Computed values

Crystal & Symmetry & Functional & Result \\
\hline
Sn3Br2Cl4 & Amm2 & optB86b-vdW & V/N 27 Å³ per atom \\
CaCu2S2 & I41/amd & HSE & calculated direct gap Eg^dir 2.80 eV; D_calc 3.82 g/cm^3; ΔE vs. competing phases 40 meV per atom \\
Li4GeO4 & Cmcm & r²SCAN & formation energy -2.1 eV atom⁻¹ \\
Be2U2TiN5 & C2/m & r²SCAN & max. atomic moment 1.74 μB; magnetization 0.48 T; absolute value of the spin polarization at EF 77 %; FM stabilisation energy against the most favourable competing order 5 meV per magnetic atom \\
La2Al3I12Br3 & R3 & r²SCAN & V/N 66 Å³ per atom \\
ScBe2CN & P3m1 & r²SCAN+rVV10 & formation energy -1.0 eV atom⁻¹ \\
Lu4B2O9 & P21/c & r²SCAN & formation energy -3.5 eV atom⁻¹ \\
Rb2Pb(OH)6 & R-3 & r²SCAN+rVV10 & V/N 11 Å³ per atom \\